Crystal & System & Functional & Force pulling the H back (at 2.26 fs) [eV/Å] & Force pulling the H back (at 5.28 fs) [eV/Å] & Force pulling the H back (at 9.81 fs) [eV/Å] & Force pulling the H back (at 16.26 fs) [eV/Å] & Force pulling the H back (at 24.59 fs) [eV/Å] \\
\hline
H/Si$_{0.5}$Ge$_{0.5}$(100)-(2×1) (1 H per dimer atom) + HCl (2.4 nm⁻²) & recoil ejection of H from the surface, H atom 1.84 Å below the topmost atom, with 1 H-Ge bond to the surface, 3.322 eV recoil along the outward surface normal, 1.22 nm² cell, 0 K, single trajectory & r2SCAN molecular dynamics & 2.70 & 2.19 & 0.68 & 0.27 & 0.10 \\